Simulation summary

## rutile GeO2 [P42/mnm], Ag on Ge's site, charge -1, spin 1, about D2h symmetry, nucleus: Ge with 6 O at 1.84 to 1.92 Å, 3.44 Å from the atom with the most spin, mean of 4 alike
r2SCAN on HSE06 geometries results
remark: the isotropic part lacks core polarization
isotropic ⁷³Ge hyperfine constant: 0.07 MHz
uniaxial part (A∥ − A_iso)/2 of the Ge-73 hyperfine tensor: -0.12 MHz

## Ge-I, C–vacancy complex (C_{Ge}–V_{Ge}), at the measured lattice, charge -3, spin 1/2, about Cs symmetry, nucleus: Ge with 4 Ge at 2.45 Å, 6.43 Å from the atom with the most spin, mean of 3 alike
HSE06 results
remark: the isotropic part lacks core polarization
isotropic ⁷³Ge hyperfine constant: -1.90 MHz
uniaxial part (A∥ − A_iso)/2 of the Ge-73 hyperfine tensor: -0.56 MHz

## zinc-blende SiGe [F-43m], Zn dopant on a Si site (Zn_{Si}), an ordered alloy, charge -1, spin 1/2, about Cs symmetry, nucleus: Ge with 4 Si at 2.40 to 2.41 Å, 3.89 Å from the atom with the most spin, mean of 2 alike
HSE06 results
remark: probably depends on the cell's size; the isotropic part lacks core polarization
isotropic ⁷³Ge hyperfine constant: -4.26 MHz
uniaxial part (A∥ − A_iso)/2 of the Ge-73 hyperfine tensor: -2.12 MHz